Simulation summary

r²SCAN shifted to the HSE06 gap predicts that SrK2F6 in P-1 has a Abbe number of 5.8.
r²SCAN+rVV10 shifted to the HSE06 gap gives C11H11F5O3S in P-1 a Abbe number of 9.2.
r²SCAN+rVV10 shifted to the HSE06 gap gives BS2F3 in C2/c a Abbe number of 11.
r²SCAN+rVV10 shifted to the HSE06 gap gives C22H26O4 in P-1 a Abbe number of 12.
r²SCAN+rVV10 shifted to the HSE06 gap gives C6H6Br2 in P3221 a Abbe number of 6.6.
r²SCAN+rVV10 shifted to the HSE06 gap predicts that C16H10BrFO in P-1 has a Abbe number of 6.9.
r²SCAN shifted to the HSE06 gap gives Np3GdK4O12 in Im-3m a Abbe number of 13.
r²SCAN+rVV10 shifted to the HSE06 gap predicts that C22H14N2 in P-1 has a Abbe number of 12.
r²SCAN+rVV10 shifted to the HSE06 gap predicts that C8H9N3O in P-1 has a Abbe number of 8.0.
r²SCAN+rVV10 shifted to the HSE06 gap gives C12N2F10 in C2/c a Abbe number of 5.5.
r²SCAN+rVV10 shifted to the HSE06 gap predicts that ZnF6 in P-1 has a Abbe number of 20.